Calculated properties

| formula | symmetry | case | functional | remark | total magnetic moment per atom [μB per atom] |
|---|---|---|---|---|---|
| GdGe2Pd2 | #69 | - | HISS | - | 1.4 |
| (110) GaNiPtRh surface | #216 | 6.3 Å slab | r²SCAN | - | 0.4 |
| CrPS3Te | #12 | sheet, number of layers: 1 | rVV10 | - | 0.5 |
| As4Mn7 | #187 | - | r²SCAN | - | 2.0 |
| TiCo6Si6 | P6/mmm | - | r²SCAN | - | 0.1 |
| FeGaMn | #107 | - | r²SCAN | doubtful: it relaxed to a cell whose proportions differ from the given one's by over 8% | 2.1 |
| BrCoTe | #59 | - | r2SCAN+rVV10 | - | 0.0 |
| Li5Ni7 | #25 | - | r²SCAN | - | 0.3 |
| (110) Fe2GaNi inverse Heusler alloy surface | - | 6.0 Å slab | HSE | - | 1.7 |
| (110) AgO6V2 surface | #2 | 9.9 Å slab | HSE | - | 0.1 |
| La2Mn2O3Se2 | #139 | - | WC | not the ground state | 1.0 |
| (010) Ca2CrNbO6 surface | #14 | 5.5 Å slab | HSE | not the ground state | 0.3 |